DFT results

According to r²SCAN+rVV10, Sr3MgP [Pm-3m] has an occupation n_3p per P atom of 5.0 and a normalized first moment of the occupied P 3p projected density of states about the VBM of -1.96 eV.